Within r2SCAN+rVV10, LiInTeS (space group I212121) is found to have a K0 of 35 GPa.
Ra4OF6 (space group P42/nmc, tetragonal) was studied in DFT (r2SCAN), where its K0 equals 51 GPa.
CsGeTaS5 (space group P-1, triclinic) was studied in DFT (r2SCAN), where its K0 equals 17 GPa.
Sr7RhRu8F48 (space group P1, triclinic) was studied in DFT (r2SCAN), where its K0 equals 31 GPa.
Within DFT (r2SCAN), HfRuGe (space group P-62m) is found to have a K0 of 203 GPa.
Within r2SCAN+rVV10, AgCd2InS4 (space group Pmn21, orthorhombic) is found to have a K0 of 62 GPa.
Within r2SCAN+rVV10, CsMg4P3 (space group P4/mmm, tetragonal) is found to have a K0 of 35 GPa.
HgBeTe2 (space group I-42d, tetragonal) was studied in r2SCAN+rVV10, where its K0 equals 52 GPa.
Within DFT (r2SCAN), Cu3In (space group Pmmn) is found to have a K0 of 121 GPa.
Within DFT (r2SCAN), Sc3AsTe2 (space group R-3m, rhombohedral) is found to have a K0 of 75 GPa.
Within DFT (r2SCAN), SmCuIn (space group P-62m, hexagonal) is found to have a K0 of 79 GPa.
bornhardtite (Co3Se4) was studied in DFT (r2SCAN), where its K0 equals 90 GPa.
Within DFT (r2SCAN), Zr2Ru5Si3 (space group R-3m, rhombohedral) is found to have a K0 of 242 GPa.
Within r2SCAN+rVV10, SrPdGe3 (space group I4mm, tetragonal) is found to have a K0 of 83 GPa.
Within DFT (r2SCAN), Ca2Rh3Si5 (space group C2/c, monoclinic) is found to have a K0 of 135 GPa.
NaC6H3O5N2·H2O (space group C2, monoclinic) was studied in r2SCAN+rVV10, where its K0 equals 25 GPa.
hexagonal Ni3In was studied in r2SCAN+rVV10, where its K0 equals 175 GPa.
Within r2SCAN+rVV10, Ba4HfSb4 (space group P-43n, cubic) is found to have a K0 of 34 GPa.
HfNb3C4 (space group Cmmm, orthorhombic) was studied in DFT (r2SCAN), where its K0 equals 296 GPa.
HfCrSi (space group Pnma) was studied in DFT (r2SCAN), where its K0 equals 134 GPa.
wurtz-stannite Cu2MgSiSe4 was studied in DFT (r2SCAN), where its K0 equals 65 GPa.
SrAu3Zn2 (space group Cmcm, orthorhombic) was studied in DFT (r2SCAN), where its K0 equals 72 GPa.
Within DFT (r2SCAN), Mg2Zr2Ag (space group I4/mmm, tetragonal) is found to have a K0 of 70 GPa.
Within DFT (r2SCAN), In3Te2 (space group P-3m1, trigonal) is found to have a K0 of 23 GPa.